Simulation summary

V_O defect in the interface region of SiO2 on Si(111), site in the amorphous SiO2 film, 1.0 Å off interface 2, CN = 2 (Si) / HISS (remark: one site in one model; one charge is only metastable; not converged with the cell's size; the same calculation in HSE06 missed its lab check) / transition level above valence band of Si (+2/0) -0.97 eV